DFT results

CdCa4SrSe6 (space group C2/m, monoclinic), (010)-plane biaxial strain: -3.6%
functional: r²SCAN
static dielectric constant: 15.7

LuLiC2O6 (space group R-3, rhombohedral), uniaxial strain ε = +1.6% along [0001]
functional: PBEsol
static dielectric constant: 12.2

half-Heusler BiRhHf, using the HfRhSb cell parameters
functional: PBEsol
remark: doubtful
static dielectric constant: 23.8

SnCdK2S4 (space group C2, monoclinic), uniaxial strain ε = +0.8% along [010]
functional: r²SCAN
static dielectric constant: 8.7